First-principles data

crystal, functional, remark, solute segregation energy from the preferred site in bulk molybdenum (negative for binding) [eV]
W diffusion along the Σ5 (210)[001] symmetric tilt grain boundary in bcc Mo, PBEsol, the same calculation in r2SCAN missed its lab check; may depend on the cell's width, -0.02